Simulation summary

* ordered Sn0.5Ge0.5Se2 (space group P21/c), +1.6% strain along [010], no Poisson relaxation: GGA-PBEsol (remark: doubtful) density of electronic states g(E) within roughly 0.4 eV on either side of the Fermi level 0.219 states/eV per atom
* WTaFe2 (space group Fm-3m): GGA-PBEsol θ_D from elastic constants 286.7 K
* ordered Hg0.5Zn0.5S (space group P3m1), +2% biaxial strain in (11-20), no Poisson relaxation: GGA-PBEsol (remark: doubtful: the gap is so narrow that the bands may be inverted) directional harmonic mean hole mass ⟨1/m_h*⟩⁻¹ 0.123 m0
* VO2 (space group Fm-3m): HSEsol largest local magnetic moment (spin contribution) 1.214 Bohr magnetons